First-principles data

According to HSE06, LuAgCd2Te4 (I-42m) has a calculated VBM–CBM gap of 2.20 eV. According to r²SCAN+rVV10, HgZn2Se2Br2 (P-4m2) has a density ρ of 5.74 g/cc, an energy above the convex hull of competing phases of 39 meV atom⁻¹ and a cohesive energy of 2.49 eV/atom.